Calculated properties

Within DFT-r2SCAN, Ta3Ti (P4/mmm) is found to have a unscreened plasma energy of free electrons of 6.25 eV, a least unscreened plasma energy over polarisations of 6.13 eV, a lowest plasmon of 13.86 eV, a plasmonic quality −ε1/ε2 at 633 nm of 0.75, a sunlight absorbed by an opaque piece of 34 % and a daylight through a 10 nm film of 46 %.